DFT results

one Sb-for-Al substitution 5.7 Å deep in NiAl(100) with Al termination
functional: rev-vdW-DF2
height of the antimony atom over the uppermost atoms of the pristine surface: -5.67 angstrom
Sb displacement from the ideal lattice site: 0.06 angstrom
closest antimony–nickel contact distance: 2.55 angstrom
closest antimony–aluminum contact distance: 2.93 angstrom
net charge on antimony (Bader partitioning): -0.06 e
maximum atomic displacement d$_{max}$ in the host: 0.14 angstrom

Sb in place of one Si atom 1.6 Å below the Ni/Si-terminated NiSi(010) surface, axes b < a < c
functional: rev-vdW-DF2
remark: metastable, as a structure with a displaced host atom lies lower
height of the antimony atom over the uppermost atoms of the pristine surface: -1.45 angstrom
Sb displacement from the ideal lattice site: 0.21 angstrom
closest antimony–nickel contact distance: 2.43 angstrom
closest antimony–silicon contact distance: 2.81 angstrom
net charge on antimony (Bader partitioning): 0.42 e
maximum atomic displacement d$_{max}$ in the host: 0.35 angstrom